formula; symmetry; theory; result; experiment
Ca6Au2Si9; Fmm2; r2SCAN; "theoretical density 3.94 g/cm³; energy relative to competing phases 35 meV per atom; density of states at the Fermi level 0.31 per eV per atom"; -
Pt4Be; I4/m; r2SCAN; "theoretical density 18.91 g/cm³; energy relative to competing phases 76 meV per atom; cohesive energy 5.56 eV per atom; density of states at the Fermi level 0.95 per eV per atom"; -
Ra4ThO6; R-3c; r2SCAN; "theoretical density 8.65 g/cm³; energy relative to competing phases 51 meV per atom; cohesive energy 5.57 eV per atom"; -
Y2ZrC2; P-3m1; r2SCAN+rVV10; "theoretical density 5.24 g/cm³; energy relative to competing phases 33 meV per atom; cohesive energy 6.65 eV per atom; density of states at the Fermi level 0.25 per eV per atom"; -
Sr5Pt2Ag2Sb4Cl2; R-3m; r2SCAN+rVV10; "theoretical density 6.46 g/cm³; energy relative to competing phases 36 meV per atom; cohesive energy 4.13 eV per atom; density of states at the Fermi level 0.40 per eV per atom"; -
Sr4CaMgAl4N8; C2; r2SCAN; "theoretical density 4.15 g/cm³; energy relative to competing phases 47 meV per atom; cohesive energy 4.74 eV per atom"; -
Co2NiGe3; Pnma; r2SCAN; "theoretical density 8.36 g/cm³; energy relative to competing phases 15 meV per atom; cohesive energy 4.43 eV per atom; density of states at the Fermi level 0.15 per eV per atom"; -
V2WRe4Al; I4/mmm; r2SCAN; "theoretical density 15.39 g/cm³; energy relative to competing phases 3 meV per atom; cohesive energy 6.72 eV per atom; density of states at the Fermi level 0.38 per eV per atom"; -
MgCdTe2; R-3m; r2SCAN+rVV10; "theoretical density 6.05 g/cm³; energy relative to competing phases 96 meV per atom; cohesive energy 2.71 eV per atom"; -
GeO; P212121; r2SCAN; "theoretical density 4.77 g/cm³; energy relative to competing phases 190 meV per atom; cohesive energy 4.53 eV per atom"; -
KSb4I12Br7Cl24; P1; rev-vdW-DF2; "theoretical density 3.60 g/cm³; energy relative to competing phases 42 meV per atom"; -
NbSi; Pnma; r2SCAN; "theoretical density 6.54 g/cm³; energy relative to competing phases 59 meV per atom; cohesive energy 6.13 eV per atom; density of states at the Fermi level 0.54 per eV per atom"; -
Rb2Si4O9; P63/m; r2SCAN; "theoretical density 3.77 g/cm³; energy relative to competing phases 6 meV per atom; cohesive energy 5.90 eV per atom"; Rb2Si4O9 (amorphous): density 2.862 g/cm³
Ca4SmAsS4; I4/m; r2SCAN; "theoretical density 3.56 g/cm³; energy relative to competing phases 51 meV per atom"; -
BPO4NH3; P3; r2SCAN+D4; "theoretical density 2.20 g/cm³; energy relative to competing phases -8 meV per atom"; -
Cu3Sc2AlO6; R-3c; r2SCAN; "theoretical density 4.76 g/cm³; energy relative to competing phases 39 meV per atom; cohesive energy 5.82 eV per atom"; -
Rh2InAl; Fm-3m; r2SCAN+rVV10; "theoretical density 9.76 g/cm³; energy relative to competing phases 88 meV per atom; cohesive energy 5.26 eV per atom; density of states at the Fermi level 0.39 per eV per atom"; -
Ni5InBi2; I4/mmm; r2SCAN; "theoretical density 9.69 g/cm³; energy relative to competing phases 76 meV per atom; cohesive energy 3.76 eV per atom; density of states at the Fermi level 0.55 per eV per atom"; -
Hf3Sn7O20; Cmmm; r2SCAN; "theoretical density 7.62 g/cm³; energy relative to competing phases 25 meV per atom; cohesive energy 5.71 eV per atom"; -
ZrW2N4; Pbcn; r2SCAN; "theoretical density 10.75 g/cm³; energy relative to competing phases -168 meV per atom; cohesive energy 6.96 eV per atom"; -
Ho14Si3As13; P-3m1; r2SCAN; "theoretical density 7.95 g/cm³; energy relative to competing phases 33 meV per atom; density of states at the Fermi level 0.11 per eV per atom"; -
ThScBi; I4/mmm; r2SCAN+rVV10; "theoretical density 9.47 g/cm³; energy relative to competing phases 27 meV per atom; cohesive energy 4.95 eV per atom; density of states at the Fermi level 0.90 per eV per atom"; -
Fe2Pt; I4/mmm; r2SCAN; "theoretical density 12.83 g/cm³; cohesive energy 5.20 eV per atom; density of states at the Fermi level 0.859 per eV per atom"; -
Ag16HfTa14MoO48; R3; r2SCANh; "theoretical density 9.11 g/cm³; energy relative to competing phases 13 meV per atom"; -